Computed values

Crystal  Symmetry  System  lab value  Method  Remark  Result
BeSSeTeZn2  #5  -  -  HSE06  -  theoretical VBM–CBM gap 2.63 eV
MgNScZr2  #123  +1.6% biaxial strain in the (001) plane  -  r²SCAN  -  lowest Γ-point phonon frequency excluding acoustic modes (imaginary reported as negative) 178.8 cm^-1
Pt3S2Se4  #164  -  -  rVV10  -  volume per atom 20.9 Å³ per atom
InNaP2S3Se3  #1  -  -  HSE06+D3  -  lowest Γ-point phonon frequency excluding acoustic modes (imaginary reported as negative) 38.05 cm^-1
GePb3Se8  #10  -  -  LDA  -  theoretical VBM–CBM gap 0.00 eV
AgPt  #129  2 + 2 superlattice  -  HSEsol+SOC  -  density of states within about 0.4 eV of the Fermi energy 0.457 states/eV per atom
AuGaGdZn2  #119  -  -  r²SCAN  without LO-TO splitting  highest phonon wavenumber at q = 0 (without LO–TO splitting) 248 cm^-1
CGe11  #156  -  -  MACE-MPA-0 (machine-learned potential)  -  stiffness matrix element C44 33.82 GPa; isotropic Poisson ratio (VRH) 0.259; calculated Vickers hardness (empirical relation) 5.953 GPa; aggregate compressional wave velocity VP 4.852 km/s; vt (polycrystal) 2.768 km/s; Debye temperature (elastic) 327.8 K
Mo3Nb4Pt  #47  -  -  HSE06  -  theoretical VBM–CBM gap 0.00 eV
ordered Mg0.75Cd0.25O  #65  -  -  r²SCAN+rVV10  -  volume per atom 10.3 Å³ per atom
ordered Rb0.75Na0.25HPo  #44  -  -  PET-MAD-S 1.6 (machine-learned potential)  -  ΔEf -0.57 eV per atom
AsScSe  #139  -  -  HSE06  -  bulk elastic modulus 91 GPa
Ba2F2ClBr  P4mm  -  -  PBEsol  -  theoretical minimum direct band gap 4.944 eV
CN2Nb3Ti  #71  -  -  PBEsol  -  Debye temperature (elastic) 652.0 K
NiGaO3  P63/mmc  +1% biaxial strain in the (11-20) plane, other dimensions held  -  r²SCAN  -  theoretical VBM–CBM gap 0.00 eV
V3N  P6322  -  V3N (phase not stated): density = 5.987 g/cm³ (X-ray density)  r²SCAN  -  density 6.098 g/cm³; average nearest-neighbor distance 1.958 Å; lattice constant a 4.802 Å; c 4.550 Å; mean distance between the vanadium site and the 2 closest atoms 1.958 Å
La4SeS3F4  Fmm2  -  -  r²SCAN+D3(BJ)  -  electron band mass 0.43 mₑ
NaLaSe2  R-3m  -  -  PBEsol  -  volume per atom 27.7 Å³ per atom
Hf3S8Sr2  #12  at 2 GPa  -  DD-r²SCANH  -  theoretical minimum direct band gap 3.136 eV
InO4P  #65  +1.8% shear strain between [010] and [100]  unstrained InO4P (orthorhombic, Cmcm): band gap = 4.5 eV  r²SCAN  -  theoretical VBM–CBM gap 1.84 eV
ordered FeAl0.5Ga0.5Ge  #99  -  -  LDA  doubtful: it includes the strain energy of another functional's geometry  enthalpy of mixing ΔH_mix from the P4/nmm end members FeAlGe and FeGaGe -0.150 meV/atom
ordered BaLaIn0.5Ga1.5Al2  #107  -  -  HSE06  -  ΔEf -0.45 eV per atom
C2Fe2La  #139  +4.5% biaxial strain in the (001) plane  -  HSE06  -  density of states within about 0.2 eV of the Fermi energy 0.284 states/eV per atom; strain energy per atom 63.69 meV/atom; average in-plane normal stress (+ tensile, − compressive) 18.22 GPa
AlCo2Pt  #119  -  -  AM05  -  net magnetization 0.68 μ_B/atom
Ti3Mo3IrCu  R3  -  -  N12  -  volume per atom 14.9 Å³ per atom
Cu4InZr  #216  -  -  r²SCAN+rVV10  -  density of states within about 0.2 eV of the Fermi energy 0.569 states/eV per atom
NiIr3Co4  C222  -  -  HSE06  doubtful: the cell isn't fully relaxed  theoretical VBM–CBM gap 0.00 eV
Cu2GaBSe4  I-4  -  -  PBEsol  -  Debye temperature (elastic) 324.9 K
Co2IrSi3  P4/mmm  on the lattice of Ru2IrSi3  -  BLYP  -  density of states within about 0.2 eV of the Fermi energy 0.937 states/eV per atom; spin polarisation in the vicinity of the Fermi level -33.92 %; largest on-site spin moment 0.515 μ_B
CsLiMgO2  #12  -  -  PBEsol  -  theoretical VBM–CBM gap 3.63 eV
AsF6K  #148  +3% uniaxial strain along [0001]  -  PBEsol  -  lowest Γ-point phonon frequency excluding acoustic modes (imaginary reported as negative) 25.09 cm^-1; average high-frequency dielectric constant 1.978; orientationally averaged refractive index in the long-wavelength limit 1.406; linear birefringence (e-ray index minus o-ray index) 0.010
wurtzite InSb  P63mc  +0.75% uniaxial strain along [0001]  -  LDA  -  lowest Γ-point phonon frequency excluding acoustic modes (imaginary reported as negative) 30.69 cm^-1